First-principles data

* Cr4NiGaS8 (space group F-43m): TM (remark: doubtful) density of states N(E) averaged over approximately E_F ± 0.4 eV 0.364 states/eV per atom, spin polarization near the Fermi level 76.06 %, maximum local spin moment 2.809 μ_B
* Hf₂TiO₅ (space group No. 36), at 4 GPa: DFT-PBEsol (remark: doubtful: it relaxed to a cell whose proportions differ from the given one's by over 8%) density of states N(E) averaged over approximately E_F ± 0.4 eV 0.399 states/eV per atom, spin polarization near the Fermi level 11.43 %, maximum local spin moment 0.383 μ_B
* Mo₃VSe₈ (space group No. 25): hybrid DFT (HSE06) density of states N(E) averaged over approximately E_F ± 0.4 eV 0.225 states/eV per atom
* IrSnTe₄ (space group No. 10), P2/m order with 67% unlike pairs: DFT (r2SCAN) density of states N(E) averaged over approximately E_F ± 0.4 eV 0.363 states/eV per atom, total-energy difference E − E(ordered C2/m) -13.77 meV atom⁻¹
* SrCaNb₂O₆ (space group No. 31), +1.5% uniaxial strain along [010]: DFT-PBEsol density of states N(E) averaged over approximately E_F ± 0.4 eV 0.301 states/eV per atom, elastic strain energy 1.347 meV atom⁻¹, uniaxial normal stress (compression negative) 2.469 GPa
* CrPt9Ag2 (space group P4/mmm), no spin: HSE03 density of states N(E) averaged over approximately E_F ± 0.4 eV 0.854 states/eV per atom
* Li2RuO3 (space group Immm): DFT (LDA) density of states N(E) averaged over approximately E_F ± 0.4 eV 0.547 states/eV per atom, spin polarization near the Fermi level -6.88 %, maximum local spin moment 0.629 μ_B
* NbSeS (space group No. 6): rev-vdW-DF2 density of states N(E) averaged over approximately E_F ± 0.4 eV 0.599 states/eV per atom